Simulation summary

harmonic transition-state theory on rev-vdW-DF2 predicts that the reaction Ru(dmpd)* → Ru* + dmpd* on Ru(10-11) (dmpd: 2,4-dimethylpentadienyl) (remark: this method missed its lab check on barriers; no saddle, as the path falls straight to the products) has a lg(k_fwd/s⁻¹) at 200 °C of 9.2, a lg(k_fwd/s⁻¹) at 300 °C of 9.9, a lg(k_fwd/s⁻¹) at 400 °C of 10.4 and a log10(k_rev/s⁻¹) at 300 °C, per site at unit coverages of 8.4.
harmonic transition-state theory on r²SCAN+rVV10//rev-vdW-DF2 gives the reaction Mo(N(CH3)2)4* → Mo(CH3NCH2)(N(CH3)2)3* + H* on Mo(110) precovered with 3.4 N(CH3)2 per nm² (1.75 nm² cell) (remark: the same calculation in rev-vdW-DF2 missed its lab check on clean surfaces' barriers; the barrier may be too low, as DFT didn't follow the whole path; may be too fast, as any rise to the separated fragments isn't counted) a lg(k_fwd/s⁻¹) at 200 °C of 11.5, a lg(k_fwd/s⁻¹) at 300 °C of 11.8, a lg(k_fwd/s⁻¹) at 400 °C of 12.0 and a log10(reaction probability per collision from the gas) at 300 °C, site blocking by the layer ignored of -1.0.